First-principles data

According to DFT-PBE, tetragonal lanthanum iridium silicide LaIrSi<sub>3</sub> (space group I4mm, no. 107) has an energy of formation of -0.86 eV per atom. At the DFT (LDA) level, orthorhombic iridium platinum germanide IrPtGe<sub>2</sub> (space group Pmc2<sub>1</sub>, no. 26) (remark: doubtful: it includes the strain energy of another functional's geometry) shows an energy of formation of -0.46 eV per atom. According to DFT-PBEsol, the (010) surface of orthorhombic tellurium dioxide (TeO<sub>2</sub>) (space group P2<sub>1</sub>2<sub>1</sub>2<sub>1</sub>, no. 19) (7.4 Å thick) has an ionization potential of 5.74 eV. At the DFT-PBE level, Nb substituting for Zr (15-fold site) in Zr2TiPtSi4 (space group Pm) (25% Nb) shows a lattice constant a of 5.260 Å, a lattice constant b of 3.821 Å, a lattice constant c of 6.486 Å, a mean distance from the doped site to its 15 nearest neighbours of 3.033 Å and a change in volume per atom of -1.223 %. At the RPBE level, a W atom occupying a Nb lattice site (WNb) in monoclinic NbAsP (space group C2/m, no. 12) (doped with 25% tungsten) shows a calculated gap between filled and empty levels of 0.000 eV. According to DFT-PBEsol, the rocksalt strontium sulfide (001) surface (space group Fm-3m, no. 225) (17.7 Å thick) (remark: doubtful: it includes the strain energy of another functional's geometry) has a surface energy of 0.43 J/m². At the MACE-MPA-0 (machine-learned potential) level, hexagonal ordered Mg<sub>0.5</sub>Zn<sub>0.5</sub>Se (space group P6<sub>3</sub>mc, no. 186) shows a lowest optical phonon at the zone centre (negative if imaginary) of 35.57 cm⁻¹. According to PET-MAD-S 1.6 (machine-learned potential), the tetragonal intermetallic NbRu<sub>2</sub>Al (110) surface (space group P4/mmm, no. 123) (8.8 Å thick) has a surface energy of 2.55 J/m². According to PET-OMat-S (machine-learned potential), the rhombohedral intermetallic RuCuAl<sub>4</sub> (11-20) surface (space group R-3m, no. 166) (4.1 Å thick) has a surface energy of 1.28 J/m². At the SevenNet-0 (machine-learned potential) level, orthorhombic Pb<sub>3</sub>BaHF<sub>7</sub> (space group Amm2, no. 38) shows a volume of 18.4 Å³ per atom. According to DFT-r2SCAN, Ta2AsP (space group P-6m2) has an energy of formation of -0.83 eV per atom. At the PBE+D3(BJ) level, trigonal zirconium disulfide (ZrS<sub>2</sub>) (space group P-3m1, no. 164) shows a volume of 21.8 Å³ per atom. According to DFT-PBEsol, the orthorhombic Ti<sub>2</sub>HfCN<sub>2</sub> (010) surface (space group Imm2, no. 44) (8.7 Å thick) has a surface energy of 1.60 J/m². According to DFT-PBE, cubic lutetium nickel phosphide LuNiP (space group F-43m, no. 216) has a volume of 16.9 Å³ per atom. According to HSE06@PBE, monoclinic indium aluminum gallium nitride In<sub>4</sub>AlGaN<sub>6</sub> (space group Cm, no. 8) has a calculated band gap of 1.22 eV. At the BLYP level, the rhombohedral germanium telluride (11-20) surface (12.5 Å thick) (remark: doubtful: it includes the strain energy of another functional's geometry) shows a surface energy of -0.07 J/m². At the DFT-HSE06 level, the trigonal SnPb<sub>2</sub>SeTe<sub>2</sub> (10-10) surface (space group P-3m1, no. 164) (7.7 Å thick) shows a calculated smallest direct gap of 1.116 eV. At the PBE+D3(BJ) level, Hf2SSe2Te (space group P3m1) shows an energy of formation of -1.28 eV per atom. At the PBE+D3(BJ) level, a neutral In vacancy defect (VIn) (site 2 of 3) in trigonal In<sub>3</sub>GaSe<sub>2</sub>S<sub>2</sub> (space group P3m1, no. 156) (+1.5% biaxial strain in the (0001) plane, 32-atom supercell) (remark: doubtful: the moment doesn't fit the electron count, so bands are partly filled on this k-mesh) shows a calculated gap between filled and empty levels of 0.000 eV. At the rVV10 level, a neutral Sb vacancy defect (VSb) (next to 6 Se) in rhombohedral GeSb<sub>2</sub>Se<sub>2</sub>Te<sub>2</sub> (space group R3m, no. 160) (28-atom simulation cell, with respect to the elemental phases) shows a defect formation energy of 1.29 eV. At the DFT-PBEsol level, MgMn6SnGe5 (space group P-6m2) shows a net moment of 0.91 μB per atom. According to DFT-PBEsol, the (001) surface of wolframite-type ScTaO4 (space group P2/c) (5.2 Å film) has an ionization potential of 6.86 eV. As measured, Sn (I41/amd) has a = 5.831, c = 3.182 Å (beta, tetragonal) and a density of 7.287 g/cm³ (white, tetragonal). At the DFT-PBE level, β-tin shows a lattice constant a of 5.932 Å, a lattice constant c of 3.228 Å, a density of 6.941 g/cm³, a mean distance to the nearest neighbour of 3.074 Å and a shortest distance between two atoms of 3.074 Å. At the DFT-HSE06 level, a 2D sheet of trigonal ordered InSe<sub>0.5</sub>S<sub>0.5</sub> (space group P-3m1, no. 164) (number of layers: 3) (remark: doubtful) shows an ionization potential of 6.33 eV.